Simulation summary

- loss of one F atom from adsorbed MoO₂F to the Mo(110) surface, leaving MoO₂* and F*, at a carbon precoverage of 7.1 atoms per nm², slab cell with a surface area of 1.12 nm²: rev-vdW-DF2 (remark: the layer has a lower arrangement that the search missed; the barrier may be too high, as the path starts above the reactants' lowest state; the surface itself rearranges; the search may have missed a lower arrangement of the layer; may include a further rebuilding of the surface; DFT didn't follow the whole path) stretched Mo-F bond length in the TS geometry (bond breaking) 1.95 Å, magnitude of the imaginary vibrational wavenumber at the saddle point, slab kept rigid 81 cm-1, Bader charge on the adsorbate in the transition state (net) -1.23 e, ZPE(TS) − ZPE(reactant state) -0.01 eV